Formula, Case, Method, Remark, Distance of closest approach (at 300 eV) [Å], Distance of closest approach (at 1000 eV) [Å], Distance of closest approach (at 3000 eV) [Å]
single gas-phase pair of neutral Be and Zr atoms, "head-on approach along the lowest potential curve found, at the stated c.m. energy", scalar-relativistic r²SCAN, not checked against measurements, 0.543, 0.3493, 0.206